{"compound": "Ag2CdSnS2Se2", "space_group": "C2", "system": "neutral Sn interstitial, 32-atom cell, from the pure elements", "method": "PBEsol", "defect formation enthalpy ΔHf [eV]": 0.96}
{"compound": "Cd2Zn4SeTe5", "space_group": "P3m1", "system": "neutral Cd vacancy (site 2 of 2), 36-atom cell, from the pure elements", "method": "PET-OMat-S (machine-learned potential)", "defect formation enthalpy ΔHf [eV]": 1.62}
{"compound": "orthorhombic BCuSSe", "space_group": "I2_12_12_1", "system": "neutral copper vacancy, 32-atom simulation cell, with respect to the elemental phases", "method": "PET-OMat-S (machine-learned potential)", "defect formation enthalpy ΔHf [eV]": -0.28}
{"compound": "monoclinic ordered Ga0.875Al0.125P", "space_group": "Pm", "system": "neutral phosphorus vacancy (site 4 of 6), 32-atom simulation cell, with respect to the elemental phases", "method": "PET-OMat-S+D3(BJ) (machine-learned potential)", "defect formation enthalpy ΔHf [eV]": 3.36}
{"compound": "rhombohedral CHf3N4Zr2", "space_group": "R3m", "system": "neutral carbon on the nitrogen site (site 2 of 4), 30-atom simulation cell, with respect to the elemental phases", "method": "r2SCAN+D3(BJ)-ATM", "defect formation enthalpy ΔHf [eV]": 1.53}
{"compound": "hexagonal V2W3N5 (vanadium tungsten nitride)", "space_group": "P-6m2", "system": "neutral vanadium on the tungsten site (site 2 of 2), 40-atom simulation cell, with respect to the elemental phases", "method": "WC", "remark": "doubtful: it includes the strain energy of another functional's geometry", "defect formation enthalpy ΔHf [eV]": -2.59}
{"compound": "monoclinic PtS4Se4Sn3", "space_group": "Pm", "system": "neutral tin vacancy (next to 2 S and 4 Se), 24-atom simulation cell, with respect to the elemental phases", "method": "SCAN+rVV10", "remark": "doubtful: it includes the strain energy of another functional's geometry", "defect formation enthalpy ΔHf [eV]": 3.76}
{"compound": "monoclinic Bi3Ge4InTe10", "space_group": "Pm", "system": "neutral bismuth vacancy (site 3 of 3), 36-atom simulation cell, with respect to the elemental phases", "method": "HSE06", "remark": "doubtful: it includes the strain energy of another functional's geometry", "defect formation enthalpy ΔHf [eV]": 0.79}